## transition state 1 in the aqueous-phase Ti–O scission of the TiO2 model cluster Ti(OH)F2-OTi(OH)3 by HCl, 3 further explicit waters, etchant at 1 mol/L, its parts already together, a path on which the metal first binds the new group; at this point: Ti-Cl forms
B3LYP-D4/C-PCM results
remark: the vibrations don't confirm a saddle
Ti-O distance (bond to the leaving group): 2.046 Å
magnitude of the imaginary frequency: 21 cm-1
Ti-Cl distance (forming bond): 3.339 Å
angle between the forming bond and the bond to the leaving group: 62 degrees

## the transition state in the aqueous cleavage of the Ti-O bond of Ti(OH)F2-OTi(OH)3 (a cluster model of TiO2) by acid hydrolysis with H3O⁺, 3 further explicit waters, etchant at 1 mol/L, hydrolysis; at this point: Ti-O breaks
B3LYP-D4/C-PCM results
Ti-O distance (bond to the leaving group): 3.191 Å
magnitude of the imaginary frequency: 141 cm-1

## fifth transition state in the aqueous cleavage of the Ti-O bond of TiF3-OSi(OH)3 (a cluster model of a silicate of Ti) by H2O2 (keeping its O-O bond), 3 further explicit waters, etchant at 1 mol/L, a path on which the metal first binds the new group; at this point: Ti-O breaks
B3LYP-D4/C-PCM results
Ti-O distance (bond to the leaving group): 2.760 Å
magnitude of the imaginary frequency: 53 cm-1

## TS2 structure on the Ti–O cleavage pathway of Ti(OH)3-OTi(OH)3 (a molecular model of TiO2) reacting with HF in water, no further explicit waters, etchant at 1 mol/L, a path on which the metal first binds the new group; at this point: 2 H transfers
B3LYP-D4/C-PCM results
Ti-O distance (bond to the leaving group): 1.931 Å
magnitude of the imaginary frequency: 491 cm-1

## transition state 1 in the aqueous-phase Ti–O scission of the TiO2 model cluster Ti(OH)3-OTi(OH)3 by HBr, 3 further explicit waters, etchant at 1 mol/L, its parts already together, a path on which the metal first binds the new group; at this point: Ti-Br forms
B3LYP-D4/C-PCM results
Ti-O distance (bond to the leaving group): 1.894 Å
magnitude of the imaginary frequency: 57 cm-1
Ti-Br distance (forming bond): 3.245 Å
angle between the forming bond and the bond to the leaving group: 81 degrees